Computed values

With HSE06 hybrid DFT, we obtain for Ti on Zr's site in monoclinic ZrO2 (space group P21/c) (charge -1, spin 1/2, about C1 symmetry, nucleus: Zr with 7 O at 2.08 to 2.27 Å, 3.45 Å from the atom with the most spin) (remark: hardly checked against measurements for such a metal; the isotropic part is numerically unsure by about 3 MHz; the isotropic part lacks core polarization) a ⁹¹Zr isotropic hyperfine coupling constant of -2.91 MHz. With HSE06 hybrid DFT, we obtain for the point defect $\mathrm{Pt_{Hf}}$ in ordered Hf$_{0.5}$Zr$_{0.5}$O$_2$ (space group Pc) (polar orthorhombic phase, Hf and Zr in alternate (001) planes, charge +1, spin 1/2, about C1 symmetry, nucleus: Zr with 7 O at 2.01 to 2.38 Å, 2.38 Å from the atom with the most spin) (remark: hardly checked against measurements for such a metal; the isotropic part is numerically unsure by about 3 MHz; the isotropic part lacks core polarization) a ⁹¹Zr isotropic hyperfine coupling constant of 6.12 MHz. With DD-PBE0 on HSE06 geometries, we obtain for the $\mathrm{La_{Zr}}$-$\mathrm{La_{Zr}}$ associate in zirconium silicate (ZrSiO$_4$) (space group I4$_1$/amd) (charge +2, spin 2, about C2 symmetry, nucleus: Zr with 8 O at 2.05 to 2.30 Å, 2.11 Å from the atom with the most spin, mean of 2 alike) (remark: the defect's images may have set the spin's place; the isotropic part is numerically unsure by about 3 MHz; the isotropic part lacks core polarization) a ⁹¹Zr isotropic hyperfine coupling constant of 3.26 MHz. Calculations on the $\mathrm{B_{Al}}$-$\mathrm{Zr_{Al}}$ associate in wurtzite aluminum nitride (space group P6$_3$mc) (charge -1, spin 1, about Cs symmetry, nucleus: Zr with 5 N at 2.13 to 2.60 Å, part of the defect and with the most spin) with DD-PBE0 on HSE06 geometries (remark: hardly checked against measurements for such a metal; sensitive to the k-mesh; much of the isotropic part may be the PAW potential's error; the isotropic part is numerically unsure by about 3 MHz; the orbital term is left out, and may be large; the isotropic part lacks core polarization) yield a ⁹¹Zr isotropic hyperfine coupling constant of 14.2 MHz.